Simulation summary

## monoclinic SrGeV2O8 (space group C2/m), (100) surface, 8.4 Å thick film
HSEsol results
IP: 7.44 eV

## Hf2NbTe6, V_{Te}× center (next to 3 Hf) in a sheet, periodic cell with 27 atoms
r²SCAN results
E_vac − EF: 4.84 eV

## tetragonal In5GaP4As2 (space group P-4m2)
DD-PBE0 results
calculated maximum bandgap in the neighbourhood of the Fermi energy: 0.709 eV
calculated HOMO-LUMO gap: 0.709 eV

## cubic RaTe (radium telluride) (space group Fm-3m), (001) surface, 10.7 Å thick film
HSE results
IP: 4.67 eV

## trigonal MgCd3Se2Te2 (space group P3m1), V_{Te}× center (site 3 of 4), 48-atom cell, chemical potentials of the pure elements
r2SCAN+D3(BJ)-ATM results
E_f: 3.82 eV

## monoclinic InGa3P2As2 (space group Cm), (010) surface, 6.0 Å thick film
HSE06@PBE results
IP: 5.57 eV

## Hf4ZrSe10 (space group C2/m)
PET-OMAD-S+D3(BJ) (machine-learned potential) results
mean atomic volume: 22.5 Å^3/atom

## monoclinic BaIrO3 (barium iridate) (space group C2/c), La_{Ba} center (10-fold site), substitution level 1/6
r²SCAN results
N(E) within ~0.4 eV of EF: 0.563 states/eV per atom

## monoclinic Y3Sc2In3N8 (space group Cm), Mg_{Sc} center (site 2 of 2), substitution level 1/4
GGA-PBEsol results
energy of substitution: 3.60 eV

## rhombohedral Li2SiTeO6 (space group R3), V_{Li}× center (6-fold site), periodic cell with 70 atoms
PBE0-1/3 results
calculated HOMO-LUMO gap: 0.000 eV
total spin moment per cell: 1 Bohr magnetons
largest local spin magnetic moment μ_spin: 0.212 Bohr magnetons

## CdI2-type vanadium(II) bromide (space group P-3m1), nanosheet, 1-layer slab
LAK results
remark: not the ground state
electron affinity: 2.77 eV

## trigonal Cs2SrMnBr6 (space group P-3m1), (10-10) surface, 6.7 Å thick film
GGA-PBEsol results
IP: 4.74 eV